Computed values

Formula; Space group; System; Functional; Remark; Result
Mo; Im-3m; [0-11] step (for a miscut toward (100)) on the (211) surface, unreconstructed, monatomic step, from vicinal (311), terrace width 7.2 Å; LDA on rescaled PBEsol geometries; "the same calculation in r2SCAN+rVV10 missed its lab check; depends on the convention for the terraces' area, here their perpendicular projection"; "step formation energy per period 456 meV; step formation energy per length 103.6 meV/Å"
TiN; Fm-3m; surface step with line direction [011] on the (100) plane, one-layer step without reconstruction, taken from a (5 -1 1) vicinal with 7.4 Å terraces, most stable PBEsol edge at the centre of the chemical potential window, lowest coordination at N (CN 3), 0.5 more N per period along the step than bulk and terraces account for; LDA on rescaled PBEsol geometries; the same calculation in r2SCAN+rVV10 missed its lab check; "step formation energy per period (chemical potentials midway between the pure elements' limits) 1193 meV; step formation energy per length (chemical potentials midway between the pure elements' limits) 403.3 meV/Å; step formation energy per period (Ti-rich, at pure Ti's chemical potential) 2282 meV; step formation energy per period (N-rich, at pure N's chemical potential) 103 meV"